First-principles data

1. Co4Al3GaGe4 [#107]: PBEsol+DMFT maximum long-time d-shell magnetic moment in the paramagnetic phase 0.277 μ_B, highest instantaneous on-site magnetic moment of the d electrons 1.355 μ_B, quasiparticle mass renormalization 1.471
2. FeCu2In4 [I4/mmm]: PBEsol+DMFT (remark: not the ground state) maximum long-time d-shell magnetic moment in the paramagnetic phase 1.686 μ_B, highest instantaneous on-site magnetic moment of the d electrons 2.180 μ_B, quasiparticle mass renormalization 3.802
3. MgAg2TiSe4 [#82]: PBEsol+DMFT maximum long-time d-shell magnetic moment in the paramagnetic phase 0.000 μ_B, highest instantaneous on-site magnetic moment of the d electrons 1.490 μ_B
4. Mo6IrAl [#200]: PBEsol+DMFT maximum long-time d-shell magnetic moment in the paramagnetic phase 0.106 μ_B, highest instantaneous on-site magnetic moment of the d electrons 1.763 μ_B, quasiparticle mass renormalization 1.095
5. NiSnF6 [#148], [0001] axis strained uniaxially by -1%: PBEsol+DMFT maximum long-time d-shell magnetic moment in the paramagnetic phase 1.930 μ_B, highest instantaneous on-site magnetic moment of the d electrons 1.948 μ_B
6. VMoSe3Te [#156]: PBEsol+DMFT maximum long-time d-shell magnetic moment in the paramagnetic phase 0.656 μ_B, highest instantaneous on-site magnetic moment of the d electrons 1.898 μ_B, quasiparticle mass renormalization 1.599
7. L12 Fe3Ga: PBEsol+DMFT maximum long-time d-shell magnetic moment in the paramagnetic phase 1.769 μ_B, highest instantaneous on-site magnetic moment of the d electrons 2.320 μ_B
8. B2 WMo [#221]: PBEsol+DMFT maximum long-time d-shell magnetic moment in the paramagnetic phase 0.083 μ_B, highest instantaneous on-site magnetic moment of the d electrons 1.714 μ_B, quasiparticle mass renormalization 1.056
9. CaLaRhNi [#38]: PBEsol+DMFT maximum long-time d-shell magnetic moment in the paramagnetic phase 0.085 μ_B, highest instantaneous on-site magnetic moment of the d electrons 1.107 μ_B, quasiparticle mass renormalization 1.210
10. ZrTiTe6 [Pm]: PBEsol+DMFT maximum long-time d-shell magnetic moment in the paramagnetic phase 0.000 μ_B, highest instantaneous on-site magnetic moment of the d electrons 1.578 μ_B, quasiparticle mass renormalization 1.040
11. Ba2TcH7 [Cm], +6.75% shear strain between [001] and [010]: PBEsol+DMFT maximum long-time d-shell magnetic moment in the paramagnetic phase 0.000 μ_B, highest instantaneous on-site magnetic moment of the d electrons 1.437 μ_B
12. TiCoNiAl [#216]: PBEsol+DMFT maximum long-time d-shell magnetic moment in the paramagnetic phase 0.408 μ_B, highest instantaneous on-site magnetic moment of the d electrons 1.592 μ_B, quasiparticle mass renormalization 1.557
13. V3In [#223], under 6 GPa pressure: PBEsol+DMFT maximum long-time d-shell magnetic moment in the paramagnetic phase 0.567 μ_B, highest instantaneous on-site magnetic moment of the d electrons 1.998 μ_B, quasiparticle mass renormalization 1.534
14. B2 NiMn [#221]: PBEsol+DMFT maximum long-time d-shell magnetic moment in the paramagnetic phase 3.636 μ_B, highest instantaneous on-site magnetic moment of the d electrons 3.768 μ_B
15. Ba2RuZnO6 [Fm-3m], -2% uniaxial strain along [111]: PBEsol+DMFT (remark: not the ground state) maximum long-time d-shell magnetic moment in the paramagnetic phase 1.354 μ_B, highest instantaneous on-site magnetic moment of the d electrons 2.063 μ_B, quasiparticle mass renormalization 2.062
16. Ta3VW2C3 [#156]: PBEsol+DMFT maximum long-time d-shell magnetic moment in the paramagnetic phase 0.113 μ_B, highest instantaneous on-site magnetic moment of the d electrons 1.781 μ_B, quasiparticle mass renormalization 1.074